{"compound": "Ge(100)-(2×1), with one H on each dimer atom", "system": "etch step (*Ge)2(*GeH)Ge(NH2) + H2O(g) → (*Ge)2Ge(NH2)(OH) + *GeH2 (H2O breaking the Ge-Ge dimer bond), 1.28 nm² cell", "method": "HSE06-D3(BJ)//r2SCAN+rVV10", "remark": "not checked against measurements", "initial-state adsorption energy E_ad (negative for binding) [eV]": -0.40, "E(product) − E(separated reactants) [eV]": -0.05}
{"compound": "bare wurtzite ZnO(10-10)", "system": "ligand transfer O* + SOF2 → O-SOF* + F*, which hands F to a top Zn atom (originally bonded to 3 O), 1.34 nm² cell", "method": "HSE06-D3(BJ)//r2SCAN+rVV10", "remark": "not checked against measurements", "binding energy of the reactant on the surface before reaction (negative if bound) [eV]": -0.91, "E(product) − E(separated reactants) [eV]": -2.18}
{"compound": "β-Si₃N₄(0001) surface terminated with 6.0 F and 6.0 NH per nm²", "system": "ligand transfer F* + AlCl(CH3)2 → Cl* + AlF(CH3)2, which hands Cl to a top Si atom (originally bonded to 3 N and 1 F), in-plane supercell area: 1.50 nm2", "method": "ωB97M-V//r2SCAN+rVV10 with a CCSD(T) cluster correction", "remark": "not checked against measurements", "binding energy of the reactant on the surface before reaction (negative if bound) [eV]": -0.91, "energy of reaction between the separated reactants and the separated products [eV]": 0.40}
{"compound": "hydrogen-covered GaP(001)-(2×2) surface", "system": "reaction Zn(C2H5)2(g) + H* → ZnC2H5* + C2H6(g) (exchange with a surface group; the molecule's C atom bonds to the surface group's H atom, and the rest of the molecule stays on the surface) at a surface P atom, one H per dimer, 1.18 nm² cell", "method": "r2SCAN+rVV10", "remark": "not checked against measurements", "reactant E_ad (negative for exothermic adsorption) [eV]": -0.71, "net energy change from isolated reactants to isolated products [eV]": -1.32, "ΔE (separated reactants → adsorbed products, before desorption) [eV]": -1.59, "volatile by-product desorption energy [eV]": 0.27}
{"compound": "a-SiO₂ slab with a surface OH concentration of 4.1 per nm²", "system": "reaction (O)2Sn(NMe2)2* + H2O → (O)2Sn(NMe2)(OH)* + HNMe2 (co-reactant's ligand exchange; following O-H* + Sn(NMe2)4 → O-Sn(NMe2)3* + HNMe2 and then O-H* + O-Sn(NMe2)3* → (O)2Sn(NMe2)2* + HNMe2; the grafted Sn is bonded to two O of the surface), computational cell spanning 1.45 nm^2", "method": "HSE06-D3(BJ)//r2SCAN+rVV10 with a CCSD(T) cluster correction", "remark": "not checked against measurements; one patch of a glass that a learned potential made", "reactant E_ad (negative for exothermic adsorption) [eV]": -0.68, "net energy change from isolated reactants to isolated products [eV]": 0.04, "ΔE (separated reactants → adsorbed products, before desorption) [eV]": -1.49, "volatile by-product desorption energy [eV]": 1.53}
{"compound": "clean InAs(111)B-2×2", "system": "reaction Sb(CH3)3(g) → Sb(CH3)2* + CH3* (dissociative adsorption) at two atoms of one trimer (bare As and bare As), 1.92 nm² cell", "method": "r2SCAN+rVV10", "remark": "not checked against measurements", "pre-reaction adsorption energy, negative when bound [eV]": -0.58, "E(product, best site found) − E(separated reactants) [eV]": -0.73}
{"compound": "hydroxylated (001) surface of anatase TiO₂, bearing 4.7 terminal OH groups per square nanometre", "system": "reaction O-H* + SiH2Cl2 → O-SiH2Cl* + HCl (first ligand exchange), 1.28 nm² simulation cell", "method": "r2SCAN+rVV10", "remark": "not checked against measurements; a more strongly bound state lies off this path", "pre-reaction adsorption energy, negative when bound [eV]": -0.44}
{"compound": "clean Al(111) surface", "system": "etch step CH3F(g) → CH3 (on 1 Al) + F (on 1 Al) (CH3F breaking its C-F bond), in-plane supercell area: 1.10 nm2", "method": "RPBE//r2SCAN+rVV10", "remark": "not checked against measurements", "binding energy of the reactant on the surface before reaction (negative if bound) [eV]": 0.08, "E(product) − E(separated reactants) [eV]": -1.52}
{"compound": "adsorbate-free GaN(101̄0)", "system": "reaction NH3(g) → NH2* + H* (dissociative adsorption; NH2 goes to the Sc atom and H to the N atom) at two bonded surface atoms (bare Sc and bare N), 1.32 nm² simulation cell", "method": "r2SCAN+rVV10", "remark": "not checked against measurements", "pre-reaction adsorption energy, negative when bound [eV]": -1.57, "energy of the product relative to the separated reactants [eV]": -1.83}
{"compound": "hydroxyl-terminated β-Ga₂O₃(010), 5.8 terminal OH and 5.8 bridging OH per nm²", "system": "reaction O-H* + Ga(NMe2)3 → O-Ga(NMe2)2* + HNMe2 (first ligand exchange), 1.37 nm² simulation cell", "method": "RPBE//r2SCAN+rVV10", "remark": "not checked against measurements", "pre-reaction adsorption energy, negative when bound [eV]": 0.39, "ΔE_rxn from the separated reactants to the separated products, at the most favourable site found [eV]": -0.32}
{"compound": "bixbyite-structured In₂O₃ (111) surface without adsorbates", "system": "etch step SOCl2(g) → Cl (on 2 In) + SOCl (on 1 In and 1 O), with the surface's In-O parted (SOCl2 breaking its S-Cl bond), lateral cell size: 1.78 nm²", "method": "HSE06-D3(BJ)//r2SCAN+rVV10", "remark": "not checked against measurements", "initial-state adsorption energy E_ad (negative for binding) [eV]": -1.03, "E(product) − E(separated reactants) [eV]": -3.07}
{"compound": "otherwise H-passivated diamond(001)-2×1", "system": "reaction H(g) + SiH3* → SiH2* + H2(g) (abstraction by a radical) at a surface C atom, co-adsorbed H on an adjacent C, slab supercell with 1.01 nm² surface area per side", "method": "rev-vdW-DF2//r2SCAN+rVV10", "remark": "not checked against measurements", "pre-reaction adsorption energy, negative when bound [eV]": -0.06, "E(separated products) − E(separated reactants) [eV]": -0.80, "reaction energy ΔE, separated reactants → adsorbed products (before desorption) [eV]": -0.85, "energy of desorption of the gaseous product [eV]": 0.05}